formula  space group  method  result
PuBO3  #11  r2SCAN shifted to the HSE06 gap  refractive index (589 nm, 17° from c) 1.86; refractive index at 589 nm for light polarized along b 1.94; refractive index at 589 nm for light polarized at 33° to a 1.98
ZnHgSe2  #122  r2SCAN+rVV10 shifted to the HSE06 gap  ordinary refractive index at 589 nm 3.01; refractive index along the c axis at 589 nm 2.92
NiTiP2O8  #146  r2SCAN+U shifted to the HSE06 gap  ordinary refractive index at 589 nm 1.89; refractive index along the c axis at 589 nm 1.91
RbGaVF6  P312  r2SCAN+U shifted to the HSE06 gap  ordinary refractive index at 589 nm 1.43; refractive index along the c axis at 589 nm 1.42
Ir2RhBa4O10  #36  r2SCAN shifted to the HSE06 gap  refractive index along the a axis at 589 nm 2.44; refractive index at 589 nm for light polarized along b 4.25; refractive index along the c axis at 589 nm 4.56
C9H14CdN3NaO10  #2  r2SCAN+rVV10 shifted to the HSE06 gap  refractive index at 589 nm for light polarized at 34° to a 1.58; refractive index (589 nm, 46° from c) 1.66; refractive index (589 nm, 45° from c) 1.72
Y(CH3ON)2(HCO2)3  #5  r2SCAN shifted to the HSE06 gap  refractive index at 589 nm for light polarized at 24° to a 1.59; refractive index (589 nm, 43° from c) 1.63; refractive index at 589 nm for light polarized along b 1.63
BiAlP2O8  #12  r2SCAN shifted to the HSE06 gap + spin-orbit coupling  refractive index at 589 nm for light polarized along b 1.85; refractive index at 589 nm for light polarized almost perpendicular to the bc plane 1.88; refractive index (589 nm, 8° from c) 1.93
TaNbPt2Ga2  Pm  r2SCAN shifted to the HSE06 gap  refractive index at 589 nm for light polarized almost perpendicular to the bc plane 5.46; refractive index at 589 nm for light polarized along b 5.49; refractive index (589 nm, 3° from c) 5.50
CsYN4H8  #15  r2SCAN shifted to the HSE06 gap  refractive index at 589 nm for light polarized at 40° to a 1.65; refractive index (589 nm, 18° from c) 1.68; refractive index at 589 nm for light polarized along b 1.69
ZnPb2O2I2  #12  r2SCAN+rVV10 shifted to the HSE06 gap  refractive index at 589 nm approximately along c* 2.49; refractive index at 589 nm for light polarized along b 2.59; refractive index at 589 nm for light polarized at 8° to a 2.78
TlIn2UI6  R3  r2SCAN+U shifted to the HSE06 gap  ordinary refractive index at 589 nm 2.31; refractive index along the c axis at 589 nm 2.26